Simulation summary

an Ag (001) coating on YTaO4 (−111) (M′-fergusonite structure) was studied in r2SCAN+rVV10 (remark: this method failed a lab check: a work of adhesion's change between two substrates), where its work of separation equals 0.610 J/m², its work of adhesion (at most twice the metal's surface energy) equals 0.610 J/m² and its contact angle equals 122 degrees.
Within r2SCAN+rVV10, BaSb2O6 (10-12) (P-31m) grown on NaCl (100) (Fm-3m) is found to have a work of separation of 0.523 J/m², a shortest distance across of 2.25 Å and an interface dipole of 0.533 eV.
a TiN (001) coating on LaScO3 (100) (orthorhombic perovskite structure) was studied in r2SCAN+rVV10 (remark: this method failed a lab check: a work of adhesion's change between two substrates), where its work of separation equals 1.06 J/m², its work of adhesion (at most twice the metal's surface energy) equals 1.06 J/m² and its contact angle equals 114 degrees.
Fm-3m NaI(100) on R-3m RbTmO2(0001) was studied in r2SCAN+rVV10, where its work of separation equals 0.116 J/m², its shortest distance across equals 3.96 Å and its interface dipole equals 0.161 eV.
Within r2SCAN+rVV10, Cu3Au(111) on LiTaO3(10−10) (lithium niobate structure) (remark: this method failed a lab check: a work of adhesion's change between two substrates) is found to have a work of separation of 0.830 J/m², a work of adhesion (at most twice the metal's surface energy) of 0.832 J/m² and a contact angle of 119 degrees.
Pd(001) on HfO2(111) (baddeleyite structure) was studied in r2SCAN+rVV10 (remark: this method failed a lab check: a work of adhesion's change between two substrates), where its work of separation equals 1.33 J/m², its work of adhesion (at most twice the metal's surface energy) equals 1.33 J/m² and its contact angle equals 112 degrees.
Within r2SCAN+rVV10, SrO (100) (Fm-3m) grown on Al2O3 (11-23) (R-3c) is found to have a work of separation of 2.08 J/m², a shortest distance across of 1.76 Å and an interface dipole of -2.15 eV.
Al (111) (Fm-3m) grown on ScNi2 (111) (Fd-3m) was studied in r2SCAN+rVV10, where its work of separation equals 4.44 J/m², its shortest distance across equals 2.42 Å and its contact potential equals -0.686 eV.
MgGeN2 (010) (Pna21) grown on Bi2GeO5 (100) (Cmc21) was studied in r2SCAN+rVV10, where its work of separation equals 2.54 J/m², its shortest distance across equals 1.84 Å and its interface dipole equals -0.920 eV.
Within r2SCAN+rVV10, Au (110) (Fm-3m) grown on KDyS2 (10-14) (R-3m) (remark: this method failed a lab check: work of separation) is found to have a work of separation of 1.12 J/m².
BaO (100) (Fm-3m) grown on Ba3As14 (010) (P21/c) was studied in r2SCAN+rVV10, where its work of separation equals 0.336 J/m², its shortest distance across equals 1.86 Å and its interface dipole equals -1.55 eV.
Within r2SCAN+rVV10, ZrSe3 (001) (P21/m) grown on BN (100) (F-43m) is found to have a work of separation of 0.478 J/m², a shortest distance across of 2.02 Å and an interface dipole of 0.170 eV.
Within r2SCAN+rVV10, Fe (111) (Im-3m) grown on Cu (111) (Fm-3m), fit 3 is found to have a work of separation of 3.28 J/m², a shortest distance across of 2.32 Å and a contact potential of -1.06 eV.
Within r2SCAN+rVV10, InSe (0001) (R3m) grown on Bi2O2Te (101) (I4/mmm) is found to have a work of separation of 0.297 J/m², a shortest distance across of 3.42 Å and an interface dipole of 0.156 eV.
Within r2SCAN+rVV10, Nb2AlC (0001) (P63/mmc) grown on CaSc2O4 (100) (Pnma) (remark: this method failed a lab check: work of separation) is found to have a work of separation of 1.19 J/m².
Fm-3m Al(110) on Fddd Sc2Te3(001) was studied in r2SCAN+rVV10 (remark: this method failed a lab check: work of separation), where its work of separation equals 0.652 J/m².
Fm-3m Au(100) on Pnma CaH2(001), fit 3 was studied in r2SCAN+rVV10 (remark: this method failed a lab check: work of separation), where its work of separation equals 1.28 J/m².
Within r2SCAN+rVV10, Sm2O2S (01-11) (P-3m1) grown on LaCuO2 (01-12) (R-3m) is found to have a work of separation of 1.10 J/m², a shortest distance across of 2.43 Å and an interface dipole of 0.655 eV.
HfO2 (11-1) (P21/c) grown on InGaSb2 (100) (P-4m2) [zincblende (110)] was studied in r2SCAN+rVV10, where its work of separation equals 0.440 J/m², its shortest distance across equals 1.92 Å and its interface dipole equals 0.101 eV.
Pnnm OsAs2(001) on R3m MoS2(0001) was studied in r2SCAN+rVV10, where its work of separation equals 0.867 J/m², its shortest distance across equals 2.44 Å and its interface dipole equals -0.378 eV.
Within r2SCAN+rVV10, P4/nmm CaHCl(001) on I-42d CuGaSe2(101), fit 2 is found to have a work of separation of 0.162 J/m², a shortest distance across of 3.33 Å and an interface dipole of -0.0129 eV.
Within r2SCAN+rVV10, AgBr (100) (Fm-3m) grown on LiO (10-12) (P63/mmc) is found to have a work of separation of 0.720 J/m², a shortest distance across of 2.29 Å and an interface dipole of 0.422 eV.
Within r2SCAN+rVV10, In (101) (I4/mmm) grown on Fe (110) (Im-3m), fit 2 is found to have a work of separation of 2.52 J/m², a shortest distance across of 2.59 Å and a contact potential of -0.995 eV.
Within r2SCAN+rVV10, W(110) on TaN-ended TaN(0001) (ε-TaN structure) is found to have a work of separation of 4.01 J/m², a work of adhesion (at most twice the metal's surface energy) of 4.01 J/m², a contact angle of 88.6 degrees and a spacing of 1.89 Å.
Within r2SCAN+rVV10, BiF3 (010) (Pnma) grown on GeTe (100) (Fm-3m), fit 3 is found to have a work of separation of 0.324 J/m², a shortest distance across of 2.84 Å and an interface dipole of 0.0724 eV.
Within r2SCAN+rVV10, Cu2HgSiTe4 (001) (I-42m) grown on RbSmO2 (0001) (R-3m) is found to have a work of separation of 0.235 J/m², a shortest distance across of 3.51 Å and an interface dipole of 2.19 eV.
Within r2SCAN+rVV10, PdSb2 (111) (Pa-3) grown on B6O (10-11) (R-3m), fit 2 (remark: this method failed a lab check: work of separation) is found to have a work of separation of 2.48 J/m².
Im-3m Ta(100) on Fm-3m ScS(100) was studied in r2SCAN+rVV10, where its work of separation equals 2.04 J/m², its shortest distance across equals 2.49 Å and its contact potential equals 1.12 eV.
Within r2SCAN+rVV10, P63/mmc Ti2AlN(0001) on I-42d AgGaS2(103) (remark: this method failed a lab check: work of separation) is found to have a work of separation of 3.44 J/m².
MoTe2 (0001) (P63/mmc) grown on CaSc2O4 (100) (Pnma) was studied in r2SCAN+rVV10, where its work of separation equals 0.365 J/m², its shortest distance across equals 3.15 Å and its interface dipole equals 0.303 eV.
CoPt (001) (P4/mmm) grown on Cu2ZnGeSe4 (001) (I-42m) was studied in r2SCAN+rVV10 (remark: this method failed a lab check: work of separation), where its work of separation equals 2.11 J/m².
Ag2SiO3 (010) (P212121) grown on Ca2Si (100) (Pnma) was studied in r2SCAN+rVV10, where its work of separation equals 2.98 J/m², its shortest distance across equals 2.19 Å and its interface dipole equals 3.04 eV.